Simulation summary

Q: What does DFT-r2SCAN give for Ta5AgIn4 in P4/mmm (at 4 GPa)?
A: The density of states N(E) averaged over approximately EF ± 0.2 eV is 0.517 states/eV per atom.

Task: estimate the DFT-PBEsol result for Ni2AgSn2 in P3m1.
Answer: density of states N(E) averaged over approximately EF ± 0.2 eV 0.360 states/eV per atom

Task: estimate the SOGGA11 result for Ag2Al in I4/mmm.
Answer: density of states N(E) averaged over approximately EF ± 0.2 eV 0.243 states/eV per atom and ⟨vF⟩ 11.26 10⁵ m/s

Task: estimate the DFT-r2SCAN result for VPt3Zn2 in P4/mmm (+0.8% biaxial strain in the (001) plane).
Answer: density of states N(E) averaged over approximately EF ± 0.2 eV 0.517 states/eV per atom, strain energy Es 1.724 meV atom⁻¹ and average in-plane stress (tensile positive) 2.132 GPa

Task: estimate the r²SCAN-L result for Fe6O in P-31m.
Answer: density of states N(E) averaged over approximately EF ± 0.2 eV 0.759 states/eV per atom, degree of spin polarisation around EF -75.79 % and largest local magnetic moment (spin contribution) 2.785 μB

Task: estimate the rev-vdW-DF2 result for BaVS3 in Pm-3m (at 6 GPa).
Answer: density of states N(E) averaged over approximately EF ± 0.2 eV 0.501 states/eV per atom and degree of spin polarisation around EF 12.98 %

Q: What does DFT-HSE06 give for RuNiGe2Si2 in R-3m?
A: The density of states N(E) averaged over approximately EF ± 0.2 eV is 0.294 states/eV per atom.

Task: estimate the DFT-PBEsol result for La3YIn4 in P4/mmm (+1.5% uniaxial strain along [100]).
Answer: density of states N(E) averaged over approximately EF ± 0.2 eV 0.559 states/eV per atom, strain energy Es 0.497 meV atom⁻¹ and uniaxial stress (+ tensile, − compressive) 0.317 GPa

Q: What does DFT-r2SCAN give for Ni3AuCu2Sn2 in Amm2 (+1% uniaxial strain along [001])?
A: The density of states N(E) averaged over approximately EF ± 0.2 eV is 0.531 states/eV per atom, the strain energy Es is 0.372 meV atom⁻¹ and the uniaxial stress (+ tensile, − compressive) is 1.035 GPa.

Task: estimate the DFT-r2SCAN result for HfTi3C2N2 in Pmmm (+0.5% biaxial strain in the (001) plane).
Answer: density of states N(E) averaged over approximately EF ± 0.2 eV 0.283 states/eV per atom, strain energy Es 0.926 meV atom⁻¹ and average in-plane stress (tensile positive) 2.998 GPa

Task: estimate the DFT-HSE06 result for La4NbAs2Te in P2/m (remark: doubtful: the run may have ended in a false, metastable or unconverged electronic or spin state).
Answer: density of states N(E) averaged over approximately EF ± 0.2 eV 0.507 states/eV per atom, GH 25.19 GPa and Young's modulus E in the Hill approximation 65.91 GPa

Q: What does DFT-PBEsol give for Cr3Zn in Cmmm (on the lattice of Cr3Cu)?
A: The density of states N(E) averaged over approximately EF ± 0.2 eV is 0.634 states/eV per atom and the ⟨vF⟩ is 3.804 10⁵ m/s.

Q: What does PBEsol+SOC give for YGeSi in Cmcm?
A: The density of states N(E) averaged over approximately EF ± 0.2 eV is 0.427 states/eV per atom.

Task: estimate the DFT-r2SCAN result for Ru4Ni5 in I4/m.
Answer: density of states N(E) averaged over approximately EF ± 0.2 eV 1.219 states/eV per atom, degree of spin polarisation around EF -31.65 % and largest local magnetic moment (spin contribution) 0.822 μB

Task: estimate the r²SCAN+rVV10 result for PbHgSe2 in Amm2 (at 2 GPa).
Answer: density of states N(E) averaged over approximately EF ± 0.2 eV 0.251 states/eV per atom and ⟨vF⟩ 4.713 10⁵ m/s

Q: What does DFT-PBEsol give for Mg4ZnGa in P4/mmm (+1.5% uniaxial strain along [100])?
A: The density of states N(E) averaged over approximately EF ± 0.2 eV is 0.390 states/eV per atom, the strain energy Es is 0.539 meV atom⁻¹ and the uniaxial stress (+ tensile, − compressive) is 0.660 GPa.

Q: What does DFT-PBEsol give for Cu2Al5 in I4/mmm (-0.75% biaxial strain in the (100) plane)?
A: The density of states N(E) averaged over approximately EF ± 0.2 eV is 0.372 states/eV per atom, the strain energy Es is 1.059 meV atom⁻¹ and the average in-plane stress (tensile positive) is -1.369 GPa.

Task: estimate the DFT-r2SCAN result for HfO in P-62m.
Answer: density of states N(E) averaged over approximately EF ± 0.2 eV 0.022 states/eV per atom

Task: estimate the DFT-r2SCAN result for Ti4Mo3 in Cm (at 10 GPa).
Answer: density of states N(E) averaged over approximately EF ± 0.2 eV 1.048 states/eV per atom

Q: What does DFT (LDA) give for Pd2PtB2 in C2?
A: The density of states N(E) averaged over approximately EF ± 0.2 eV is 0.149 states/eV per atom.

Task: estimate the DFT-PBEsol result for CaNiSi2 in P6_3/mmc (-1% uniaxial strain along [0001]).
Answer: density of states N(E) averaged over approximately EF ± 0.2 eV 0.323 states/eV per atom, strain energy Es 0.551 meV atom⁻¹ and uniaxial stress (+ tensile, − compressive) -0.986 GPa

Q: What does SCAN give for BaSrMg2Si2 in P4mm (-2.4% uniaxial strain along [100])?
A: The density of states N(E) averaged over approximately EF ± 0.2 eV is 0.068 states/eV per atom.

Task: estimate the r²SCAN+SOC result for Hf3GaC in Pm-3m.
Answer: density of states N(E) averaged over approximately EF ± 0.2 eV 0.455 states/eV per atom

Q: What does DFT-PBEsol give for Pt2In3 in P-3m1 (-3% uniaxial strain along [11-20], other dimensions held)?
A: The density of states N(E) averaged over approximately EF ± 0.2 eV is 0.235 states/eV per atom and the uniaxial stress (+ tensile, − compressive) is -5.619 GPa.

In experiments on MnTe (NiAs type, P63/mmc), the ordered moment is 5 μB (for Mn).
Q: What does DFT-PBEsol give for wurtzite MnTe (remark: not the ground state)?
A: The density of states N(E) averaged over approximately EF ± 0.2 eV is 0.659 states/eV per atom, the ⟨vF⟩ is 1.334 10⁵ m/s, the degree of spin polarisation around EF is -72.00 % and the largest local magnetic moment (spin contribution) is 4.285 μB.

Task: estimate the DFT (LDA) result for ScIrAl in P-62m.
Answer: density of states N(E) averaged over approximately EF ± 0.2 eV 0.659 states/eV per atom

Q: What does DFT-PBEsol give for Mg2PtPd3 in Cmmm (+1.5% biaxial strain in the (001) plane)?
A: The density of states N(E) averaged over approximately EF ± 0.2 eV is 0.441 states/eV per atom, the strain energy Es is 1.964 meV atom⁻¹ and the average in-plane stress (tensile positive) is 1.454 GPa.

Q: What does DFT-r2SCAN give for GeC in P-4m2 (on the lattice of SiC)?
A: The density of states N(E) averaged over approximately EF ± 0.2 eV is 0.287 states/eV per atom.

Q: What does mBEEF give for MoSi2-type HfPd2?
A: The density of states N(E) averaged over approximately EF ± 0.2 eV is 0.568 states/eV per atom and the ⟨vF⟩ is 4.665 10⁵ m/s.

Q: What does AM05 give for Hf3Zr3VBi2 in P-62m?
A: The density of states N(E) averaged over approximately EF ± 0.2 eV is 0.839 states/eV per atom.

Q: What does DFT-HSE06 give for ordered Ag2Te0.5S2.5 in I4/m (at 5 GPa)?
A: The density of states N(E) averaged over approximately EF ± 0.2 eV is 0.384 states/eV per atom.

Task: estimate the DFT (LDA) result for LuGa2 in P6/mmm.
Answer: density of states N(E) averaged over approximately EF ± 0.2 eV 0.367 states/eV per atom and ⟨vF⟩ 7.074 10⁵ m/s